Computed values

TiN(100) (clean surface), bis(N,N'-diisopropylacetamidinato)cobalt adsorbed, 1.78 nm² slab cell, gas phase at 10 Pa by transition-state theory on optB88-vdW//r2SCAN+rVV10 (remark: not checked against measurements; the adsorbed molecule has a nearly broken bond) => log10 θ_eq of the intact molecule at 250 °C, neglecting reactions 0.0
bare Ru(0001), reaction RuO4 → RuO4* (between the inhibitors) at a full inhibitor layer of 1-hexyne (bound by BuCCH → C6H9* + ½ H2; 6.3 per nm²), less one molecule per cell,, 1.57 nm² cell, gas at 10 Pa by transition-state theory on rev-vdW-DF2//r2SCAN+rVV10 (remark: not checked against measurements; from a constrained structure, not a true saddle; the adsorbed precursor is ionized, so this holds only at about one per cell; the top may be a constrained point on the way into the layer; with estimated vibrations) => log10(k/s⁻¹) from the adsorbed state at 250 °C 8.4
OH-terminated amorphous SiO2 (4.1 OH nm⁻²), reaction O-H* + Ru(tmm)(CO)3 → O-Ru(CO)3(tmm·H)* (Ru(tmm)(CO)3 = tricarbonyl(trimethylenemethane)ruthenium) at a full inhibitor layer of phenol (bound by phenol + OH* → C6H5O* + H2O; 4.1 per nm²), less one molecule per cell,, 1.45 nm² slab cell, gas phase at 10 Pa by transition-state theory on rev-vdW-DF2//r2SCAN+rVV10 (remark: not checked against measurements; from a constrained structure, not a true saddle; one patch of a glass that a learned potential made; the product can fall back, so it assumes a further step that takes 1 s; the slab has a lower form; with estimated vibrations) => log10 of the net turnover frequency in s⁻¹ at 150 °C, neglecting competing reactions -32.8, log10 of the net turnover frequency in s⁻¹ at 250 °C, neglecting competing reactions -29.3, log10 of the net turnover frequency in s⁻¹ at 350 °C, neglecting competing reactions -26.9
amorphous HfO2 with 6.7 OH per nm², carrying the product of WCl5 → WCl4* + Cl*, reaction WCl4* + H2 → WHCl3* + HCl, 1.19 nm² cell by r2SCAN+rVV10 (remark: not checked against measurements; one patch of a glass that a learned potential made) => surface reaction barrier starting from the adsorbed state 1.21 eV, saddle-point energy relative to the isolated reactants 1.15 eV, reaction energy to the adsorbed products, relative to the separated reactants 0.93 eV, overall energy change of reaction from isolated reactants to isolated products 1.41 eV, product desorption energy 0.48 eV
bare copper(111), tricarbonyl(1,3-cyclohexadiene)ruthenium adsorbed on a full inhibitor layer of 3-hexyne (bound by hexyne → C6H9* + ½ H2; 2.7 per nm²), 1.48 nm² slab cell, gas phase at 10 Pa by transition-state theory on optB88-vdW//r2SCAN+rVV10 (remark: not checked against measurements; with estimated vibrations) => log10 θ_eq of the intact molecule at 250 °C, neglecting reactions -8.7
Cu2O(100) with 5.6 bridging OH per nm² (a model of copper's native oxide), carrying the product of O-H* + RuCpEt(CO)2 → O-RuEt(CO)2* + CpH, reaction RuEt(CO)2* + H2 → RuH(CO)2* + C2H6, 1.43 nm² slab cell, gas phase at 10 Pa by transition-state theory on optB88-vdW//r2SCAN+rVV10 (remark: not checked against measurements; its electronic state is in doubt; the path was followed in a higher electronic state; the precursor's own reaction is doubtful) => Arrhenius activation energy for product desorption into the gas phase at 250 °C 0.27 eV, 250 °C desorption rate constant of the gaseous product, as log10(k/s⁻¹) 11.6
bare Pt(111), reaction C4H7O* + H2 → butanal + H* at a full inhibitor layer of butanal (bound by butanal → C4H7O* + ½ H2; 5.4 per nm²), 1.67 nm² cell by rev-vdW-DF2//r2SCAN+rVV10 (remark: r2SCAN+rVV10 missed its lab check on layers' densities and losses) => overall energy change of reaction from isolated reactants to isolated products 0.47 eV
wurtzite CoO(0001) with 5.7 bridging OH per nm² (a model of cobalt's native oxide), reaction Ru(PhEt)(Et-chd) → Ru(PhEt)* + Et-chd (Ru(PhEt)(Et-chd) = (1-ethyl-1,4-cyclohexadiene)(ethylbenzene)ruthenium), 1.40 nm² cell by r2SCAN+rVV10 => newly formed Ru-O bond length in the product 2.10 Å